crystal  case  theory  remark  mixing energy relative to isostructural NbSSe and NbTeSe sheets [meV/atom]
Nb4 S1 Se4 Te3  2D form  LDA  doubtful: the cell and its end members may not have kept one structure  -8.323